Simulation summary

formula; system; functional; d(O–C) [Å]; d(O–Ti_surf) [Å]; vertical offset Δz from the highest non-H atom of the pre-adsorption surface [Å]
bare TiN(100) surface; O atom (bonded to C, and to Ti of the surface) of intact adsorbed HCHO, at a coverage of 0.86/nm²; r2SCAN+rVV10; 1.43; 1.82; 1.9